Within vdW-DF-C09, the zirconium tantalum molybdenum sulfide ZrTa2MoS8 (Pmm2) (remark: doubtful: a missing or small moment may come from starting with too little spin, or none) is found to have a total magnetic moment per atom of 0.00 μ_B/atom.

the U-Pd-Sn compound UPdSn (P63/mmc) was studied in GGA-PBEsol, where its total magnetic moment per atom equals 0.91 μ_B/atom.

Within LDA, NaCl-type NpN(001) (4.8 Å thick layer) is found to have a total magnetic moment per atom of 1.88 μ_B/atom.

A 2D slab of palladium copper bromide PdCuBr6 (C2/m) (2-layer slab) was studied in rVV10, where its total magnetic moment per atom equals 0.12 μ_B/atom.

Within vdW-DF-cx, the (110) surface of HfIrCoAl (F-43m) (8.7 Å film) is found to have a total magnetic moment per atom of 0.00 μ_B/atom.

the Cr-Co-Ir compound Cr2Co3Ir3 (Fmmm) was studied in r2SCAN+rVV10 (remark: doubtful), where its total magnetic moment per atom equals 0.10 μ_B/atom.

Within HSE03, the (0001) face of iron arsenide Fe3As (P63/mmc) (4.2 Å thick layer) is found to have a total magnetic moment per atom of 2.40 μ_B/atom.

A film with its surfaces parallel to the (0001) planes of Rh-Pd compound RhPd (thickness ≈ 9 Å, indexed as {0001} in the underlying hexagonal cell, Ni substituted for the outermost Pd) was studied in GGA-PBEsol, where its total magnetic moment per atom equals 0.45 μ_B/atom.

Within r²SCAN, the (101) face of Fe-Pt-Ni compound Fe2Pt3Ni (P4/mmm) (10.4 Å thick layer) is found to have a total magnetic moment per atom of 1.45 μ_B/atom.

Within SOGGA, a (10-10) film of Cu5Al (about 8 Å thick ({11-20} on the underlying hexagonal axes), with Co for the outermost Cu) is found to have a total magnetic moment per atom of 0.49 μ_B/atom.

The (100) surface of KScRu2O6 (Imm2) (5.6 Å film) was studied in HSE06, where its total magnetic moment per atom equals 0.40 μ_B/atom.

The (001) surface of Sc5TiIn6 (Immm) (6.6 Å film) was studied in SOGGA, where its total magnetic moment per atom equals 0.18 μ_B/atom.

The (110) face of Ta-Rh-Co-Zn compound TaRhCoZn (F-43m) (4.2 Å thick layer) was studied in HSE06, where its total magnetic moment per atom equals 0.18 μ_B/atom.

Within HSE06, the (10-10) face of manganese palladium sulfide MnPdS2 (R-3m) (5.4 Å thick layer) is found to have a total magnetic moment per atom of 0.70 μ_B/atom.

The (100) surface of Fe3Pt2Ni (C2/m) (19.2 Å film) was studied in GGA-PBEsol, where its total magnetic moment per atom equals 1.63 μ_B/atom.

A sheet of V2CdBr6 (C2/m) (1 layer) was studied in HSE12 (remark: not the ground state), where its total magnetic moment per atom equals 0.67 μ_B/atom.